First-principles data

Formula & Symmetry & Case & Method & Remark & Result \\
\hline
clean TiN(100) surface & - & surface N atom (bonded to 5 Ti, and to Si of the adsorbate; 0.2 Å above the adsorbate-free surface's top heavy atom) beside the adsorbed product of the step Si2H6 → SiH3* + SiH3*, coverage 0.86 per nm² & r2SCAN ΔSCF on r2SCAN+rVV10 geometries & its lab check passed, but had no case like this; the product may have lower forms & N 1s core-level binding energy (CLBE, Fermi-level reference, aligned to one measured peak) 397.79 eV; N 1s CLS relative to the substrate component 0.57 eV; N 1s XPS shift due to initial-state effects, measured from the substrate's own peak 0.27 eV; ΔBE_final(N 1s) vs. substrate peak 0.30 eV \\
P replacing Si at the CoSi$_2$(111)/w-AlN(000$\bar{1}$) coincidence interface (Si-terminated CoSi$_2$, N-terminated AlN) & - & substituting for Si 2.4 Å from the interface plane, one solute atom per 1.10 nm², matched at 9:13 surface cells, rotated by 13.9°, AlN strained by 0.7% and 0.7% & DFT (r2SCAN) & not checked against measurements; an idealized interface, with no sites tried inside the AlN & ΔE$_{seg}$ from a substitutional site in bulk CoSi$_2$ (negative = attractive) -0.07 eV \\
uncoated wurtzite-phase ZnO (10$\bar{1}$0) & - & ordered monolayer of the thiol C11H24S (R-SH → RS* + H*, R = undecyl, H* on a surface anion), 3.98 molecules per nm², 2 per cell & optB88-vdW on rev-vdW-DF2 geometries & not checked against measurements & SAM formation energy per molecule vs the unfunctionalized surface and gas-phase precursor (negative if exothermic) -3.11 eV \\
monoclinic ZrO2 & P21/c & Mg on Zr's site next to a vacancy of O, charge +1, spin 1/2, on the O site with 3 Zr at a mean 2.09 Å, about C1 symmetry, nucleus: O with 2 Zr at 2.01 to 2.12 Å and 1 Mg at 2.12 Å, 2.57 Å from the atom with the most spin & r2SCAN on HSE06 geometries & this charge is never the stable one; in a test radical the isotropic part was over 25% off the all-electron value & isotropic ¹⁷O hyperfine constant A$_{iso}$ -23.9 MHz; electron–nuclear dipolar coupling constant T for ¹⁷O (A∥ = A$_{iso}$ + 2T) -16.6 MHz \\
Pt-Al compound Pt$_2$Al$_3$ & #164 & free-standing (0001) slab, 0.52 nm thick,, 5 atomic layers, both faces Al-terminated and cut 0.97 Å above the next Pt layer & DFT (r2SCAN) & - & relaxed interlayer distance between layers 1 and 2 from the top 0.750 Å; relaxed interlayer distance between layers 2 and 3 from the top 0.941 Å; relaxed interlayer distance between layers 3 and 4 from the top 0.941 Å \\
amorphous oxide of In and Zn in the atomic ratio 1:2 & - & Zn atom (bonded to 5 O; to 4 O without the defect; 3.19 Å from the defect) at an O vacancy (charge +2; the missing O was bonded to 2 In and 2 Zn; nearest metals Zn at 1.7 Å, In at 2.2 Å, In at 2.3 Å, Zn at 2.9 Å and Zn at 3.2 Å) & LAK on r2SCAN geometries & such values missed their lab check; a learned potential made the glass; the sign means little, as η is near 1 & ⁶⁷Zn quadrupolar coupling constant C_Q -14.4 MHz \\
amorphous oxide of In and Zn in the atomic ratio 1:1 & - & O atom (bonded to 3 In; 1.71 Å from the defect) at interstitial H (charge +1; as a hydroxyl; nearest metals Zn at 2.5 Å, Zn at 2.5 Å, In at 2.7 Å, In at 3.0 Å and In at 3.0 Å) & DFT (r2SCAN) & such values missed their lab check; a learned potential made the glass & ¹⁷O quadrupole coupling constant (C_Q) 3.72 MHz; quadrupolar asymmetry 0.57 \\
reaction Ni(dmap)2* → Ni(dmap)* + dmap* on Al/Ni-terminated NiAl(110) precovered with 12.2 Al per nm² & - & 1.64 nm² cell, dmap: 1-dimethylamino-2-propoxide & optB88-vdW//rev-vdW-DF2 & the same calculation in rev-vdW-DF2 missed its lab check on clean surfaces' barriers; the clean surface was searched harder than the layer; the saddle is mainly another motion than the bond's breaking; DFT didn't follow the whole path; the clean surface's value is doubtful; further bonds break past the saddle; it binds differently on the clean surface & transition-state energy relative to that on the clean surface, both referenced to the gas phase -0.91 eV \\
polar Pca2₁ phase of Hf$_{0.5}$Zr$_{0.5}$O$_2$ with 12.5 cat.% Sc and 6.25 cat.% W & - & stress-free, one quasi-random Hf13Zr13Sc4W2O64 cell, uniform polarization reversal with the polar and spacer layers swapping roles & r2SCAN+rVV10 & not checked against measurements; another path to the same state is lower & energy barrier for polarization reversal 61.2 meV per formula unit \\
polar orthorhombic hafnium oxide & #29 & V$_{\mathrm{O}}$–Zr$_{\mathrm{Hf}}$, charge -1, spin 1/2, on the O site with 4 Hf at a mean 2.18 Å, about C1 symmetry, nucleus: Hf with 6 O at 2.04 to 2.22 Å, 3.36 Å from the atom with the most spin & DD-PBE0 on HSE06 geometries & hardly checked against measurements for such a metal; the electron may be partly the host's own; the orbital term is left out, and may be large; the isotropic part lacks core polarization & isotropic component of the ¹⁷⁷Hf hyperfine tensor 60.1 MHz; dipolar ¹⁷⁷Hf hyperfine coupling constant T (A∥ = a$_{iso}$ + 2T) 5.35 MHz \\
bare Mo(110) & - & Si atom (bonded to 3 O and C) of intact adsorbed Si(nPr)(OMe)3, coverage 0.65 per nm² & RPBE ΔSCF on r2SCAN+rVV10 geometries & its lab check passed, but had no case like this; at best metastable, as a reacted form is lower & Si 2p3/2 core-level binding energy (CLBE, Fermi-level reference, aligned to one measured peak) 103.14 eV \\
single silver adatom at a close-packed step of Ir(100) & - & - & transition-state theory on RPBE with r2SCAN+rVV10's prefactor & the same calculation in r2SCAN+rVV10 missed its lab check on barriers & step-down hop rate per path at 25 °C 5700 s⁻¹; step-down hop rate per path at 100 °C 310000 s⁻¹; step-down hop rate per path at 250 °C 2.9e+07 s⁻¹; step-down hop rate per path at 400 °C 3.7e+08 s⁻¹ \\